formula  symmetry  method  remark  result
orthorhombic SiP  Cmc21  r2SCAN + spin-orbit coupling  -  undoped electrical conductivity over relaxation time at 900 K 0.0019 ×10¹⁸ per Ω m s
Cu2WSe4 (copper tungsten selenide)  P-42m  HSE06 + spin-orbit coupling  -  undoped electrical conductivity over relaxation time at 900 K 0.00058 ×10¹⁸ per Ω m s
SrAg4Sb2  R-3m  HSE06 + spin-orbit coupling  -  intrinsic a-axis conductivity normalised by the relaxation time τ at 300 K 78 ×10¹⁸ per Ω m s; intrinsic a-axis conductivity normalised by the relaxation time τ at 600 K 80 ×10¹⁸ per Ω m s; intrinsic a-axis conductivity normalised by the relaxation time τ at 900 K 84 ×10¹⁸ per Ω m s; intrinsic c-axis conductivity normalised by the relaxation time τ at 300 K 73 ×10¹⁸ per Ω m s; intrinsic c-axis conductivity normalised by the relaxation time τ at 600 K 74 ×10¹⁸ per Ω m s; intrinsic c-axis conductivity normalised by the relaxation time τ at 900 K 76 ×10¹⁸ per Ω m s
ZrCu2P2  P-3m1  r2SCAN + spin-orbit coupling  The undoped crystal's own electrons and holes change the coefficient by 10 μV/K or more up to 10²¹ per cm³ at 300 K, up to 10²¹ at 600 K and up to 10²¹ at 900 K, and the second set's often at heavier doping and lower temperature too. Those values, of which some even have their sign reversed, hang on the overlap, and on giving electrons and holes the same relaxation time. r2SCAN can close a real gap. HSE06 gives these bands no gap  undoped electrical conductivity over relaxation time at 300 K 150 ×10¹⁸ per Ω m s; undoped electrical conductivity over relaxation time at 600 K 150 ×10¹⁸ per Ω m s; undoped electrical conductivity over relaxation time at 900 K 150 ×10¹⁸ per Ω m s
NdTe2 (neodymium ditelluride)  P4/nmm  r2SCAN + spin-orbit coupling  The undoped crystal's own electrons and holes change the coefficient by 10 μV/K or more up to 10²⁰ per cm³ at 300 K, up to 10²¹ at 600 K and up to 10²¹ at 900 K, and the second set's often at heavier doping and lower temperature too. Those values, of which some even have their sign reversed, hang on the overlap, and on giving electrons and holes the same relaxation time. r2SCAN can close a real gap  intrinsic a-axis conductivity normalised by the relaxation time τ at 300 K 650 ×10¹⁸ per Ω m s; intrinsic a-axis conductivity normalised by the relaxation time τ at 600 K 640 ×10¹⁸ per Ω m s; intrinsic a-axis conductivity normalised by the relaxation time τ at 900 K 640 ×10¹⁸ per Ω m s; intrinsic c-axis conductivity normalised by the relaxation time τ at 300 K 5.2 ×10¹⁸ per Ω m s; intrinsic c-axis conductivity normalised by the relaxation time τ at 600 K 5.3 ×10¹⁸ per Ω m s; intrinsic c-axis conductivity normalised by the relaxation time τ at 900 K 5.6 ×10¹⁸ per Ω m s
CaYBiSe4  P2/m  HSE06 + spin-orbit coupling  -  intrinsic conductivity normalised by the scattering time τ along the axis of highest σ at 900 K 0.00049 ×10¹⁸ per Ω m s; undoped electrical conductivity over relaxation time along the second principal axis at 900 K 0.00039 ×10¹⁸ per Ω m s; σ3/τ (undoped, 900 K) 0.00016 ×10¹⁸ per Ω m s
Ba3ThSe7  Imm2  HSE06 + spin-orbit coupling  -  intrinsic a-axis conductivity normalised by the relaxation time τ at 900 K 0.0010 ×10¹⁸ per Ω m s; conductivity-to-relaxation-time ratio (undoped, b direction, 900 K) 7.5e-05 ×10¹⁸ per Ω m s; intrinsic c-axis conductivity normalised by the relaxation time τ at 900 K 0.00011 ×10¹⁸ per Ω m s
Ag2SnTe2S  Cmc21  HSE06 + spin-orbit coupling  -  undoped electrical conductivity over relaxation time at 300 K 0.00011 ×10¹⁸ per Ω m s; undoped electrical conductivity over relaxation time at 600 K 0.038 ×10¹⁸ per Ω m s; undoped electrical conductivity over relaxation time at 900 K 0.30 ×10¹⁸ per Ω m s
Na2CuAs  Cmcm  HSE06 + spin-orbit coupling  -  intrinsic a-axis conductivity normalised by the relaxation time τ at 600 K 1.4e-05 ×10¹⁸ per Ω m s; intrinsic a-axis conductivity normalised by the relaxation time τ at 900 K 0.0017 ×10¹⁸ per Ω m s; conductivity-to-relaxation-time ratio (undoped, b direction, 600 K) 1.3e-05 ×10¹⁸ per Ω m s; conductivity-to-relaxation-time ratio (undoped, b direction, 900 K) 0.0018 ×10¹⁸ per Ω m s; intrinsic c-axis conductivity normalised by the relaxation time τ at 600 K 3.3e-05 ×10¹⁸ per Ω m s; intrinsic c-axis conductivity normalised by the relaxation time τ at 900 K 0.0048 ×10¹⁸ per Ω m s
CuScTiS4  Imma  r2SCAN + spin-orbit coupling  The undoped crystal's own electrons and holes change the coefficient by 10 μV/K or more up to 10²⁰ per cm³ at 300 K, up to 10²⁰ at 600 K and up to 10²⁰ at 900 K, and the second set's often at heavier doping and lower temperature too. Those values hang on the overlap, and on giving electrons and holes the same relaxation time. r2SCAN can close a real gap. HSE06 gives these bands a gap of 0.34 eV  intrinsic a-axis conductivity normalised by the relaxation time τ at 300 K 4.5 ×10¹⁸ per Ω m s; intrinsic a-axis conductivity normalised by the relaxation time τ at 600 K 8.1 ×10¹⁸ per Ω m s; intrinsic a-axis conductivity normalised by the relaxation time τ at 900 K 14 ×10¹⁸ per Ω m s; conductivity-to-relaxation-time ratio (undoped, b direction, 300 K) 2.7 ×10¹⁸ per Ω m s; conductivity-to-relaxation-time ratio (undoped, b direction, 600 K) 5.6 ×10¹⁸ per Ω m s; conductivity-to-relaxation-time ratio (undoped, b direction, 900 K) 9.8 ×10¹⁸ per Ω m s
wurtzite aluminum antimonide  P63mc  r2SCAN + spin-orbit coupling  The undoped crystal's own electrons and holes change the coefficient by 10 μV/K or more up to 10¹⁸ per cm³ at 900 K, and the second set's often at heavier doping and lower temperature too. Those values hang on the gap, and on giving electrons and holes the same relaxation time. r2SCAN usually makes a gap too narrow. HSE06 gives these bands a gap of 1.42 eV  undoped electrical conductivity over relaxation time at 900 K 0.0083 ×10¹⁸ per Ω m s
AsSe2  C2/m  HSE06 + spin-orbit coupling  -  intrinsic conductivity normalised by the scattering time τ along the axis of highest σ at 600 K 0.00058 ×10¹⁸ per Ω m s; intrinsic conductivity normalised by the scattering time τ along the axis of highest σ at 900 K 0.034 ×10¹⁸ per Ω m s; undoped electrical conductivity over relaxation time along the second principal axis at 600 K 0.00030 ×10¹⁸ per Ω m s; undoped electrical conductivity over relaxation time along the second principal axis at 900 K 0.017 ×10¹⁸ per Ω m s; σ3/τ (undoped, 600 K) 8.5e-05 ×10¹⁸ per Ω m s; σ3/τ (undoped, 900 K) 0.0054 ×10¹⁸ per Ω m s